cubic yttrium(III) oxide, Ge_Y-Hᵢ associate, charge +1, spin 1/2, on the Y site with 6 O at a mean 2.28 Å, about C1 symmetry, nucleus: H with 1 O at 0.98 Å and 2 Y at 2.58 to 2.73 Å, part of the defect, 2.11 Å from the atom with the most spin / PBEsol on HSE06 geometries (remark: this charge is never the stable one) / isotropic ¹H hyperfine coupling a: -4.34 MHz / axial ¹H hyperfine coupling b (A∥ = a + 2b): 20.4 MHz / net spin on the atom (in its Voronoi cell): 0.146 electrons
hafnium orthosilicate (I4₁/amd), Si_Hf-Hᵢ associate, charge 0, spin 1/2, about C1 symmetry, nucleus: H with 1 O at 0.98 Å, part of the defect, 2.31 Å from the atom with the most spin / PBEsol on HSE06 geometries (remark: this charge is never the stable one) / isotropic ¹H hyperfine coupling a: -4.29 MHz / axial ¹H hyperfine coupling b (A∥ = a + 2b): 11.7 MHz / net spin on the atom (in its Voronoi cell): 0.095 electrons
m-zirconium oxide, Nb_Zr-Hᵢ associate, charge -1, spin 1/2, about C1 symmetry, nucleus: H with 1 Nb at 1.77 Å and 1 Zr at 2.25 Å, part of the defect, 1.77 Å from the atom with the most spin / r²SCAN on HSE06 geometries / isotropic ¹H hyperfine coupling a: -44.1 MHz / axial ¹H hyperfine coupling b (A∥ = a + 2b): 8.53 MHz / net spin on the atom (in its Voronoi cell): -0.006 electrons
hexagonal boron nitride, O_N-Hᵢ associate, at the measured lattice, charge +1, spin 1/2, about Cs symmetry, nucleus: H with 1 B at 1.35 Å, part of the defect and with the most spin / r²SCAN on HSE06 geometries / isotropic ¹H hyperfine coupling a: 734 MHz / axial ¹H hyperfine coupling b (A∥ = a + 2b): 12.9 MHz / net spin on the atom (in its Voronoi cell): 0.326 electrons
HfZrO4 (Pc), Al on Zr's site next to interstitial H, polar orthorhombic phase, Hf and Zr in alternate (001) planes, charge +1, spin 1/2, about C1 symmetry, nucleus: H with 1 O at 0.98 Å and 1 Hf at 2.46 Å, part of the defect, 3.36 Å from the atom with the most spin / PBEsol on HSE06 geometries (remark: a lower, rearranged state exists) / isotropic ¹H hyperfine coupling a: 0.08 MHz / axial ¹H hyperfine coupling b (A∥ = a + 2b): 1.80 MHz / net spin on the atom (in its Voronoi cell): 0.002 electrons
hexagonal lanthanum(III) oxide, Va_O-Hᵢ associate, charge -3, spin 1, on the O site with 4 La at a mean 2.39 Å, about C3v symmetry, nucleus: H with 4 La at 2.28 to 2.38 Å, part of the defect, 2.28 Å from the atom with the most spin / r²SCAN on HSE06 geometries (remark: not fully relaxed) / isotropic ¹H hyperfine coupling a: 0.29 MHz / axial ¹H hyperfine coupling b (A∥ = a + 2b): -0.66 MHz / net spin on the atom (in its Voronoi cell): 0.034 electrons